Formula  Symmetry  System  Functional  Remark  Result
m-hafnium dioxide  -  Ruᵢ center, total spin moment of 0 μB in the 0 charge state and 1 μB in the -1 charge state, with a metastable structure in the -1 charge state  DD-r2SCAN  one charge is never the lowest (negative U); the host also self-traps holes; such values missed their lab check  FWHM at 0 K of the luminescence from hole capture by a centre of charge -1 0.43 eV
4H-SiC  P63mc  Sc on Si's site, on the quasi-cubic site of Si, net spin 1 μB at charge 0 and 0 μB at charge -1  DD-r2SCAN  such values missed their lab check  emission FWHM at 0 K for electron capture in charge state 0 0.41 eV
β-trisilicon tetranitride  -  Si_{N} center, 3-coordinate N site, mean N–Si bond length 1.73 Å, spin-only moments 1 μB (charge +2) and 0 μB (charge +1)  HISS  such values missed their lab check  emission FWHM at 0 K for electron capture in charge state +2 0.69 eV
α-gallium(III) nitride  -  Sc_{Ga}-Hᵢ pair, spin magnetic moments of 1 and 0 μB in charge states 0 and -1, respectively  HSE06 hybrid DFT  one charge is never the lowest (negative U); the pair isn't bound at some charges; such values missed their lab check  FWHM at 0 K of the luminescence from hole capture by a centre of charge -1 0.42 eV
diamond cubic Si  Fd-3m  interstitial vanadium (V, which isn't a vacancy), net spin 3 μB at charge +2 and 4 μB at charge +1  HSE06 hybrid DFT  this level is far from its measurements; such values missed their lab check  emission FWHM at 0 K for electron capture in charge state +2 0.05 eV; FWHM at 0 K of the luminescence from hole capture by a centre of charge +1 0.05 eV
alpha-quartz silicon dioxide  -  S_{O}-V_{O} pair, total spin moment of 1 μB in the +1 charge state and 0 μB in the 0 charge state, with a metastable structure in the 0 charge state  HSE06 hybrid DFT  one charge is never the lowest (negative U); such values missed their lab check  emission FWHM at 0 K for electron capture in charge state +1 0.67 eV; FWHM at 0 K of the luminescence from hole capture by a centre of charge 0 0.65 eV